First-principles data

titanium diffusion along the Σ11 (113)[1-10] symmetric tilt grain boundary in face-centered cubic aluminum was studied in GGA-PBEsol (remark: the same calculation in r2SCAN missed its lab check), where its substitutional Ti energy relative to the most stable Ti site there equals 0.00 eV, its substitutional titanium–aluminum vacancy pair energy relative to the most stable titanium state there equals 0.65 eV and its interstitial or interstitialcy Ti defect energy, with the most stable Ti state there as zero equals 1.59 eV.